Simulation summary

* BaCaOsO6 (P312, trigonal): r2SCAN meta-GGA zz component of the Os electric-field-gradient tensor in its principal axis system -1.35 ×10²¹ V/m², Os quadrupolar asymmetry parameter ηQ 0.00, magnitude of the Os quadrupole coupling constant 28.0 MHz, highest nuclear quadrupole resonance frequency of osmium 14.0 MHz
* Sr8PtBi5 (I-4, tetragonal): r2SCAN+rVV10 zz component of the Pt electric-field-gradient tensor in its principal axis system -6.20 ×10²¹ V/m², Pt quadrupolar asymmetry parameter ηQ 0.00
* Sr2Ag2Au (C2/m): r2SCAN meta-GGA zz component of the Au electric-field-gradient tensor in its principal axis system 15.7 ×10²¹ V/m², Au quadrupolar asymmetry parameter ηQ 0.37, magnitude of the Au quadrupole coupling constant 208 MHz, highest nuclear quadrupole resonance frequency of gold 106 MHz
* SrPtIn4 (Pmma, orthorhombic): r2SCAN meta-GGA zz component of the Pt electric-field-gradient tensor in its principal axis system -4.97 ×10²¹ V/m², Pt quadrupolar asymmetry parameter ηQ 0.91